DFT results

crystal	symmetry	system	observed	functional	remark	result
Y5Ru2Rh2	I4/mmm	(001) surface	-	r²SCAN	on (001), next to Y	r2SCAN E_act for H₂_ads dissociation 0.07 eV; r2SCAN TS energy for H₂ dissociation relative to the gas-phase molecule and clean surface -0.06 eV
Mo5TcGe6Si6	P2/c	-	-	r²SCAN	-	shear modulus 138 GPa; Young's modulus E 331 GPa
K₄Se₄Sn	No. 114	-	-	r2SCAN+rVV10	-	net magnetic moment μ 0.00 μ_B/atom
BeTe	No. 186	-	-	r²SCAN	-	volume 22.6 Å³ per atom
Lu₂S₃(010) slab	No. 70	-	-	the study of adsorption in HSE06 (starting from r2SCAN's structures)	-	HSE06 adsorption energy of S 0.19 eV
AlC₂₃NSi₂₃	No. 156	-	-	HSE	-	calculated energy gap 2.15 eV
beta-Zn3(PO4)2	P21/c	-	-	HSEsol	-	calculated energy gap 5.35 eV
LaTe₃	No. 63	-	density = 6.88 g/cm³ (orthorhombic (pseudotetragonal))	r2SCAN+rVV10	-	theoretical density 6.70 g/cm³; formation energy ΔEcp relative to the most competing phases -12 meV per atom; energy of cohesion 4.19 eV atom⁻¹; D(EF) 0.20 per eV per atom
Ba₄Cu₄GaMn	No. 10	-	-	r2SCAN+rVV10	the magnetic order is undecided	maximum local moment m_max 4.00 μ_B; Js 0.00 T; abs(P(EF)) 0.00 %; energetic preference for ferromagnetism over the lowest-lying alternative ordering -4 meV per magnetic atom
Ga₃LiMgSe₆SiTe₂	No. 1	-	-	r2SCAN+rVV10	-	bulk elastic modulus 35 GPa
ilmenite-type LiO₃Ta	-	-	LiO3Ta (trigonal, R3c): density = 7.45 g/cm³ (single crystal, 298 K)	r2SCAN+rVV10	-	theoretical density 7.12 g/cm³; formation energy ΔEcp relative to the most competing phases 58 meV per atom; energy of cohesion 6.63 eV atom⁻¹
Sc6HfNb5O24	P-1	-	-	r²SCAN	-	volume 11.8 Å³ per atom
AsGeHf₂IrLu	No. 59	-	-	r²SCAN	-	theoretical density 12.18 g/cm³; formation energy ΔEcp relative to the most competing phases 43 meV per atom; energy of cohesion 6.28 eV atom⁻¹; D(EF) 0.32 per eV per atom
AlGeLi₃Se₅	No. 33	-	-	r²SCAN	-	theoretical density 3.62 g/cm³; formation energy ΔEcp relative to the most competing phases 3 meV per atom; energy of cohesion 3.53 eV atom⁻¹
CsKSi2	I41/acd	-	-	r2SCAN+rVV10	-	E_form -0.12 eV atom⁻¹
Ba8ScHf3Ta4O24	P3m1	-	-	r²SCAN	-	shear modulus 80 GPa; Young's modulus E 204 GPa